Simulation summary

compound; space group; case; method; remark; result
orthorhombic KAgCu2Br4; I222; -; PBEsol; -; "aggregate shear-wave velocity VS 1.071 km s⁻¹; elastic Debye temperature θD 118.6 K"
monoclinic In2HfBr2I4; C2/m; -; AM05; doubtful; direction-averaged hole mass mh (harmonic mean) 0.857 m₀
tetragonal LaRuRhAs2; I-4m2; -; PET-MAD-S 1.6 (machine-learned potential); -; wavenumber of the lowest-lying optical phonon at the Brillouin zone centre (negative if imaginary) 78.00 cm⁻¹
tetragonal BaMgTiSe4; P4/nbm; -; r²SCAN; -; "lattice parameter along the a axis 8.260 angstrom; c-axis lattice parameter 6.486 angstrom; density 3.943 g/cm^3; mean nearest-neighbour distance 2.573 angstrom"
monoclinic Sc2Si2Se7; C2/m; -; PBEsol; -; E_f -0.79 eV atom⁻¹
tetragonal ScZr2ZnN; P4/mmm; -; RPA@r²SCAN; -; E_f -0.90 eV atom⁻¹
tetragonal CaMg2NBi; P4/mmm; -; PBEsol; -; E_f -0.76 eV atom⁻¹
rhombohedral Ba2SrSi6; R-3; -; r²SCAN; -; E_f -0.41 eV atom⁻¹
monoclinic La4Pt4MgCd; C2/m; -; PBEsol; -; "density of states N(E) averaged over approximately EF ± 0.4 eV 0.673 states/eV per atom; GH 29.88 GPa; E_VRH 80.90 GPa; highest phonon frequency at q = 0 for the cell used in the calculation 285.9 cm⁻¹; alloy formation enthalpy from the Immm parent compounds La2Pt2Mg and La2Pt2Cd -3.662 meV atom⁻¹; polycrystalline Poisson's ratio ν (Hill average) 0.354"
Ta2NbRu6Pt3; C2/m; at 2 GPa; PBEsol; -; density of states N(E) averaged over approximately EF ± 0.4 eV 0.722 states/eV per atom
rhombohedral CaBi2HfO6; R3; -1.2% isotropic strain within the (0001) plane; MACE-MPA-0 (machine-learned potential); -; wavenumber of the lowest-lying optical phonon at the Brillouin zone centre (negative if imaginary) 71.34 cm⁻¹
tetragonal RhB; I4/mmm; -; PET-OMat-S (machine-learned potential); -; highest phonon frequency at q = 0 for the cell used in the calculation 745.8 cm⁻¹
cubic YScCu2; Fm-3m; -; PET-OMat-S (machine-learned potential); -; "polycrystalline P-wave velocity 4.458 km s⁻¹; aggregate shear-wave velocity VS 2.205 km s⁻¹; elastic Debye temperature θD 275.8 K"
tetragonal Ni2AuGa; P4/mmm; -1.2% isotropic strain within the (001) plane; r²SCAN+rVV10; -; theoretical VBM–CBM gap 0.00 eV
orthorhombic NaAgS; Cmme; -; HSE06; -; "theoretical minimum direct band gap 3.525 eV; direction-averaged hole mass mh (harmonic mean) 0.790 m₀"
tetragonal Hf2WAu; P4/mmm; -; PET-OMat-S (machine-learned potential); -; E_f -0.29 eV atom⁻¹
orthorhombic FeSn2; Fmmm; -; HSE06; -; theoretical VBM–CBM gap 0.00 eV
RbKTl2Br2Cl2; P2/m; -; r²SCAN; -; me* 0.47 m₀
tetragonal Cd4SnTe5; I4/mmm; -; HISS; -; density of states N(E) averaged over approximately EF ± 0.2 eV 0.173 states/eV per atom
cubic PdAl2; Fm-3m; -; WC; -; "density of states N(E) averaged over approximately EF ± 0.2 eV 0.386 states/eV per atom; average Fermi velocity 10.58 10⁵ m/s"
InAl3P3As; Amm2; at 1 GPa; DD-RSH-CAM; -; theoretical minimum direct band gap 1.806 eV
cubic CuBC4N4; P-43m; uniaxial strain ε = -1.5% along [001]; r²SCAN+D4; -; "strain energy 0.127 meV atom⁻¹; longitudinal stress in uniaxial tension (+) or compression (−) -0.171 GPa"
tetragonal MgScZr; P4/nmm; -; MACE-MPA-0 (machine-learned potential); -; "GH 28.03 GPa; E_VRH 70.50 GPa; elastic modulus C11 107.9 GPa; elastic modulus C12 4.13 GPa; elastic modulus C13 38.77 GPa; elastic modulus C33 59.41 GPa"
NaLi2MoF6; R-3; +3% uniaxial strain along [0001], other dimensions held; mBJ; -; largest local magnetic moment (spin contribution) 2.743 Bohr magnetons
trigonal GaB2Sb3; P3m1; -; rMS-RPBEl; -; V/N 21.7 A^3/atom
trigonal Hf2TiS4Se2; P3m1; -; HISS; -; theoretical VBM–CBM gap 1.18 eV
cubic MgBe3Se4; P-43m; -; PET-OMAD-S (machine-learned potential); -; B0 67 GPa
monoclinic Au2N2C2SO; Pm; +1% isotropic strain within the (001) plane; TASK; -; theoretical VBM–CBM gap 2.65 eV
tetragonal TaAgCu2; P4/mmm; -; rSCAN; -; E_f 0.14 eV atom⁻¹
V5Pd; Cmmm; at 1.5 GPa; PBEsol; -; V/N 13.1 A^3/atom
tetragonal Ca2NiPtN; P4/mmm; -; PET-OMat-S (machine-learned potential); -; V/N 17.7 A^3/atom
rhombohedral InVO2; R-3m; -; r²SCAN; -; magnetic moment 0.46 Bohr magnetons per atom